Simulation summary

[r2SCAN+U+rVV10] orthorhombic CoMoTeO6 in No. 18, neutral Te vacancy defect (VTe), Te-rich: energy of formation = 6.3 eV
[HSE] rhombohedral LaAlO3 in No. 167, Al vacancy defect complexed with Mg on the Al site (VAl–MgAl) (remark: the host may rearrange around Mg_Al–v_Al(0)): net spin moment at charge 0 = 0 μB
[HSE] cubic Ga4AsP3 in No. 215, O on the P site (OP): (−1/+1) defect level above the top of the valence band = 1.17 eV, (−1/+1) defect level below the bottom of the conduction band = 0.78 eV
[r2SCAN+rVV10 with HSE06 band edges] CaGa2Se4 in I422, Ga on Se's site, in the growth that favours it most (remark: further charges may be stable): defect formation energy with EF halfway between the VBM and CBM = 2.93 eV
[r2SCAN+U] Ca2MnTa2O8 in C2/c, (001) surface, ending in half a plane of O over 2 O, O, Ca2MnTa2, O, 2 O, 2 O and 2 O: displacement of surface oxygen atoms away from the middle of the slab = -0.05 Å
[HSE] Mg0.754Ca0.246O in No. 225, disordered solid solution: calculated band gap = 6.0 eV
[r²SCAN] Zr3AlC2 MAX phase in P63/mmc, (10-10) surface, ending in half a plane of ZrAl over ZrC: displacement of surface zirconium atoms away from the middle of the slab = -0.22 Å, displacement of surface aluminum atoms away from the middle of the slab = -1.38 Å
[r2SCAN+rVV10 with HSE06 band edges] orthorhombic LiInSe2 in No. 33, In on the Li site (InLi): unpaired electron count at charge +2 = 0.00, unpaired electron count at charge +1 = 1, unpaired electron count at charge 0 = 0.00
[r²SCAN] Hf3NbC2N2 in R-3m, (01-18) surface, ending in Hf3NbC2N2 over Hf3NbC2N2: γ_surf = 1.7 J m⁻²
[r²SCAN] ZrP2 in Pnma, (210) surface, ending in Zr over 2 P: displacement of surface zirconium atoms away from the middle of the slab = -0.36 Å
[r2SCAN with HSE06 band edges] hexagonal La3MgAlS7 in No. 173, Ca on the La site (CaLa): spectral width of the emission at T = 300 K (e⁻ capture, initial q = 0) = 0.44 eV
[HSE] trigonal SrCa2Se3 in No. 164, N on the Se site (NSe), 2d site at (1/3, 2/3, 0.82): (0/+2) defect level above the top of the valence band = 0.58 eV, (0/+2) defect level below the bottom of the conduction band = 2.39 eV, (−1/0) defect level above the top of the valence band = 1.14 eV, (−1/0) defect level below the bottom of the conduction band = 1.83 eV
[HSE] rhombohedral Cd5SeS4 in No. 160, Li on the Cd site (LiCd), on the 3a site, fractional coordinates 0, 0, 0.4: (0/+1) defect level above the top of the valence band = 0.10 eV, (0/+1) defect level below the bottom of the conduction band = 1.62 eV, (−1/0) defect level above the top of the valence band = 0.14 eV, (−1/0) defect level below the bottom of the conduction band = 1.57 eV
[r2SCAN with HSE06 band edges] monoclinic CaLaGa3S7 in No. 4, N on the S site (NS), on the 2a site, fractional coordinates 0.3, 0.62, 0.73 (remark: further charges may be stable): ZPL (e⁻ capture at q = 0) = 2.72 eV, reorganisation energy λ for electron capture by a centre of charge 0 = 0.57 eV, average vibrational quantum for electron capture by a centre of charge 0 = 24 meV, lower bound on the electron–phonon coupling strength (Huang–Rhys S) for electron capture at defect charge 0 = 23.5, classical CC-diagram barrier to nonradiative electron trapping by a defect of charge 0 = 2.03 eV, emission maximum assuming radiative electron capture by a center of charge 0 = 2.15 eV
[HSE] CuGa3As2Te2 in P-4m2, Cu vacancy: (−1/0) defect level above the top of the valence band = 0.04 eV, (−1/0) defect level below the bottom of the conduction band = 0.90 eV
[r²SCAN] AuAlGa in No. 225, disordered solid solution: heat of mixing = 5.8 meV per atom, regular-solution interaction parameter = 0.035 eV per shared site, mass per unit volume = 8.87 g/cc, deviation from Vegard's law, (V − V_Vegard)/V_Vegard = -0.9 %